r2SCAN+rVV10 with HSE06 band edges gives Mg on Sc's site in ScInTe3 (space group Cmc21) (in the growth that favours it most) a defect formation energy E^f for a mid-gap Fermi level of 0.05 eV. r2SCAN with HSE06 band edges predicts that the point defect N$_{\mathrm{O}}$ in alpha-quartz silica (in the growth that favours it most) has a defect formation energy E^f for a mid-gap Fermi level of 2.42 eV. r2SCAN with HSE06 band edges gives the point defect Vac$_{\mathrm{Ge}}$ in LT-TiPtGe (in the growth that favours it most) (remark: further charges may be stable) a defect formation energy E^f for a mid-gap Fermi level of 3.14 eV. r2SCAN+rVV10 with HSE06 band edges gives the point defect Li$_{\mathrm{Cd}}$ in AgCd$_2$GaSe$_4$ (silver cadmium gallium selenide) (space group I$\bar{4}$2m, #121) (in the growth that favours it most) a defect formation energy E^f for a mid-gap Fermi level of 0.31 eV. r2SCAN+rVV10 with HSE06 band edges gives Te vacancy in Ge2TeSe (space group Pm) (in the growth that favours it most) (remark: further charges may be stable) a defect formation energy E^f for a mid-gap Fermi level of 1.87 eV. r2SCAN with HSE06 band edges predicts that the point defect H$_{\mathrm{i}}$ in AlWO$_4$ (aluminum tungsten oxide) (space group C2/m, #12) (in the growth that favours it most) (remark: further charges may be stable) has a defect formation energy E^f for a mid-gap Fermi level of 0.57 eV. r2SCAN+rVV10 with HSE06 band edges gives the point defect As$_{\mathrm{Se}}$ in 3R-molybdenum diselenide (site 3a at 0 0 0.42, in the growth that favours it most) a defect formation energy E^f for a mid-gap Fermi level of 0.31 eV. r2SCAN with HSE06 band edges gives the point defect As$_{\mathrm{P}}$ in Cu$_2$P$_7$ (copper phosphide) (space group C2/m, #12) (site 8j at 0.12 0.34 0.17, in the growth that favours it most) a defect formation energy E^f for a mid-gap Fermi level of -0.02 eV.